DFT results

At the HSE06 ΔSCF on r2SCAN+rVV10 geometries level, a C atom (in C10H10LaO3; bonded to H, 2 C and La; C-C 1.41 to 1.42 Å, C-La 2.83 Å; one of 5 alike) of the adsorbed product of the step O-La(C5H5)2* + O3 → O-La(C5H5)(C5H5O3)* (earlier: LaCp3 binds at O-H and loses Cp as CpH) on (101) face of alpha-cristobalite SiO2 carrying 4.9 hydroxyls per square nanometre as single silanols (adsorbed at an areal density of 0.61/nm²) (remark: its lab check passed, but had no case like this; the product may have lower forms) shows an EB(C 1s) (adsorbate-free surface E_vac = 0, calibrated to one experimental line) of 289.33 eV.